Simulation summary

At the PBEsol level, cesium hexabromotungstate(IV) in Fm-3m shows a ΔEf of -1.22 eV atom⁻¹. Experiment gives Cs2WBr6 (Fm-3m) a formation enthalpy of -1132 kJ/mol (single crystal, 298 K). According to r2SCAN, Hf4GeC2Bi in P-6m2 has a ΔEf of -0.79 eV atom⁻¹. At the r2SCAN level, Na2LaYTe2S2 in P2/m shows a ΔEf of -1.81 eV atom⁻¹. According to r2SCAN, barium hydride nitride in P-3m1 has a ΔEf of -0.71 eV atom⁻¹. At the PET-OMAD-S (machine-learned potential) level, Ti2Ta2C3 (titanium tantalum carbide) in C2/m shows a ΔEf of -0.86 eV atom⁻¹. At the PBEsol level, FeF2 in C2/m (remark: not the ground state) shows a ΔEf of -1.80 eV atom⁻¹. As measured, FeF2 (P42/mnm) has a formation enthalpy of -706 kJ/mol (298 K). At the r2SCAN+D3(BJ) level, Hf2ZrSn2S10 (hafnium zirconium tin sulfide) in Cm shows a ΔEf of -1.33 eV atom⁻¹. According to mBEEF, La2PtAl6Si4 (lanthanum platinum aluminum silicide) in R-3m (remark: doubtful: it includes the strain energy of another functional's geometry) has a ΔEf of -0.62 eV atom⁻¹. At the MACE-MPA-0 (machine-learned potential) level, ordered CdSe0.25S0.25Te0.5 in Pm shows a ΔEf of -0.53 eV atom⁻¹. At the PBEsol level, Mg3La2YAg3 intermetallic in Amm2 shows a ΔEf of -0.26 eV atom⁻¹. At the rev-vdW-DF2 level, Zr4NbC5 in R-3m (remark: doubtful: it includes the strain energy of another functional's geometry) shows a ΔEf of -0.93 eV atom⁻¹. According to WC, BaAg5Zn2 intermetallic in Immm (remark: doubtful: it includes the strain energy of another functional's geometry) has a ΔEf of -0.07 eV atom⁻¹. At the HSE06 level, Li3OsO4 (lithium osmium oxide) in C2/m (remark: not the ground state; doubtful: it includes the strain energy of another functional's geometry) shows a ΔEf of -1.62 eV atom⁻¹. At the HSE06 level, Hf3Co2Ge3 (hafnium cobalt germanide) in Cmcm shows a ΔEf of -0.57 eV atom⁻¹. According to r2SCAN, In5GaAl2N2P6 in Cm has a ΔEf of -0.33 eV atom⁻¹. According to HSE06, Cd3S2Te in Fdd2 has a ΔEf of -0.70 eV atom⁻¹. At the LDA level, Sc2Si3 (scandium silicide) in Fdd2 (remark: doubtful: it includes the strain energy of another functional's geometry) shows a ΔEf of -0.69 eV atom⁻¹. According to vdW-DF2, Ba2Cu3Se2O2 in I4/mmm (remark: doubtful: it includes the strain energy of another functional's geometry) has a ΔEf of -1.35 eV atom⁻¹. According to r2SCAN, VGa2 in Fddd has a ΔEf of -0.09 eV atom⁻¹. At the MACE-MPA-0 (machine-learned potential) level, PdAuCuSn2 intermetallic in P3m1 shows a ΔEf of -0.21 eV atom⁻¹. According to PBEsol+D3(BJ), lanthanum lutetium oxide in C2/m (remark: doubtful: it includes the strain energy of another functional's geometry) has a ΔEf of -3.63 eV atom⁻¹. At the r2SCAN level, WSSe in Pmma (remark: doubtful: it includes the strain energy of another functional's geometry) shows a ΔEf of -0.75 eV atom⁻¹. At the PBEsol level, LiCd2GaSe4 (lithium cadmium gallium selenide) in I-42m shows a ΔEf of -0.72 eV atom⁻¹. According to LDA, Cu8Ge (copper germanide) in I4/mmm (remark: doubtful: it includes the strain energy of another functional's geometry) has a ΔEf of 0.00 eV atom⁻¹.